{"compound": "4H-SiC", "system": "F incorporated on the C sublattice neighboring a Si monovacancy, 4H polytype, charge +2, spin 3/2, on the hexagonal site of Si and the quasi-cubic site of C, about Cs symmetry, nucleus: C with 3 Si at 1.84 to 1.85 Å, with the most spin, mean of 3 alike", "method": "DD-PBE0 on HSE06 geometries", "remark": "a state with opposed spins is lower; not HSE06's ground state", "¹³C isotropic hyperfine parameter a_iso [MHz]": 32.1, "¹³C anisotropic hyperfine parameter b (A∥ = a + 2b) [MHz]": 21.1, "net spin within the atom's Voronoi cell [electrons]": 0.750}